Computed values

We ran DFT (LDA) on the (001) surface of Zr2NbCN2 (I4/mmm) (13.7 Å film) and found that its D(E) averaged from about 0.2 eV below to about 0.2 eV above E$_F$ is 0.299 states/eV per atom.

When a Mn$_4$CuO$_8$(100) slab (C2/m) (film thickness 3.8 Å) is calculated with DFT (r2SCAN), the D(E) averaged from about 0.2 eV below to about 0.2 eV above E$_F$ is 0.336 states/eV per atom, the spin polarization near E$_F$ is 100 % and the maximum local spin moment is 3.419 Bohr magnetons.